DFT results

ωB97M-V//ωB97X-D3(BJ) run on MoO(OH)⁻ formation by electron attachment to gas-phase MoO2(OH) with loss of a neutral oxygen atom (remark: not checked against measurements) finished: thermochemical onset at 0 K = 5.08 eV
r²SCAN run on O segregant at the Ta-terminated Rh(111)/WC-type TaN(0001) coincidence interface, areal solute density 1/1.00 nm⁻², commensurate 16:13 surface cells, θ = 13.9°, ε(TaN) = 1.5%, 1.5% (remark: not checked against measurements; an idealized interface, with no sites tried inside the TaN; the host has moments that may be an artifact; the conductor would break within itself first) finished: E_seg^FS, interstitial solute from bulk Rh to the TaN fracture surface (negative = bound) = -6.76 eV